DFT results

## bare Pd(111), surface Pd atom (bonded to 9 Pd, and to N of the adsorbate; 0.2 Å above the adsorbate-free surface's top heavy atom) beside intact adsorbed SiMe3(NMe2), coverage 0.95 per nm²
PBEsol ΔSCF on r²SCAN+rVV10 geometries results
remark: its lab check passed, but had no case like this
EB(Pd 3d5/2) (EF = 0, calibrated to one experimental line): 335.08 eV
Pd 3d5/2 core-level shift with respect to the substrate line: 0.00 eV